DFT results

| Crystal | System | Method | Remark | Molecular E_ads, negative for exothermic adsorption [eV] |
|---|---|---|---|---|
| methyl-functionalized amorphous SiO2 (model of SiOCH) with 2.8 Si-CH3/nm² and 1.4 OH/nm² | Si2H6 adsorbed, simulation cell cross-section 1.45 nm² | ωB97M-V//r2SCAN+rVV10 | not checked against measurements; one patch of a glass that a learned potential made; the slab may have a lower form | -0.47 |
| NH2/NH-terminated amorphous Si3N4 (4.3 NH2/nm², 4.3 NH/nm²) | MoCl5 adsorbed on a full inhibitor layer of trichloro(propyl)silane (bound by Si(nPr)Cl3 + H* → SiC3H7Cl2* + HCl; 2.6 per nm²), simulation cell cross-section 1.16 nm² | r2SCAN+rVV10 | not checked against measurements; one patch of a glass that a learned potential made; the slab has a lower form | -0.76 |
| amorphous Al2O3 with 7.2 OH per nm² | H2O adsorbed on a full inhibitor layer of acetylacetone (enol) (bound by Hacac + OH* → C5H7O2* + H2O; 3.6 per nm²), 1.11 nm² cell | ωB97M-V//r2SCAN+rVV10 | r2SCAN+rVV10 missed its lab check on layers' densities and losses; one patch of a glass that a learned potential made; the slab has a lower form | -0.83 |
| bare Cu(111) surface | bis(ethylcyclopentadienyl)ruthenium adsorbed on a full inhibitor layer of iodoethane (bound by EtI → C2H5* + I*; 2.7 per nm²), less one molecule per cell,, simulation cell cross-section 1.48 nm² | optB88-vdW//r2SCAN+rVV10 | not checked against measurements | -1.23 |
| bare W(110) surface | 1,3-diisopropylimidazol-2-ylidene adsorbed, simulation cell cross-section 1.13 nm² | rev-vdW-DF2//r2SCAN+rVV10 | this method missed its lab check on desorption | -3.54 |
| hydroxylated (0001) face of hexagonal La2O3 at an areal OH density of 10.0 nm⁻² | aniline adsorbed, simulation cell cross-section 1.20 nm² | optB88-vdW//r2SCAN+rVV10 | not checked against measurements; includes a rearrangement of the surface; the slab has a lower form; the surface has many forms, and lower ones may exist | -1.11 |
| bare Mo(110) surface | MoO2Cl2 adsorbed on a full inhibitor layer of pyrrole (bound by pyrrole → C4H4N* + ½ H2; 4.6 per nm²), simulation cell cross-section 1.54 nm² | r2SCAN+rVV10 | not checked against measurements; the adsorbed precursor is ionized, so this holds only at about one per cell | -0.81 |
| bare Ru(0001) surface | HfCl4 adsorbed on a full inhibitor layer of iodoethane (bound by EtI → C2H4* + I* + ½ H2; 2.5 per nm²), simulation cell cross-section 1.57 nm² | r2SCAN+rVV10 | not checked against measurements; the inhibitors move aside, over an unknown barrier | -0.58 |
| amorphous TiO2 with 4.1 OH per nm² | HfCl4 adsorbed on a full inhibitor layer of aniline (bound by aniline + OH* → C6H6N* + H2O; 2.7 per nm²), less one molecule per cell,, 1.46 nm² cell | optB88-vdW//r2SCAN+rVV10 | not checked against measurements; one patch of a glass that a learned potential made | -2.39 |
| pristine TiN(100) | MoO2Br2 adsorbed on a full inhibitor layer of butanethiol (bound by BuSH → C4H9S* + ½ H2; 5.6 per nm²), simulation cell cross-section 1.78 nm² | optB88-vdW//r2SCAN+rVV10 | not checked against measurements; the reference layer relaxed to a lower form | -0.47 |
| bare Pt(111) | acetylacetone (enol) adsorbed, 1.07 nm² cell | RPBE//r2SCAN+rVV10 | not checked against measurements; its electronic state is in doubt | 0.56 |